| formula | symmetry | method | result |
|---|---|---|---|
| orthorhombic SbAsTe3 | Pnma | r2SCAN+rVV10 | theoretical aV (lowest direct gap) 2.03 eV; bulk modulus (K) 23.4 GPa |
| ScNbIr2Bi2 | Pmn21 | r²SCAN | theoretical aV (lowest direct gap) -6.64 eV; bulk modulus (K) 141 GPa |
| monoclinic FeAgF5 | C2/c | r2SCAN+U | theoretical aV (lowest direct gap) 0.95 eV; logarithmic volume derivative of the magnetic moment -0.05; bulk modulus (K) 28.4 GPa |
| hexagonal MoW2Se6 | P-6m2 | r2SCAN+rVV10 | theoretical aV (lowest direct gap) -0.98 eV; bulk modulus (K) 34.8 GPa |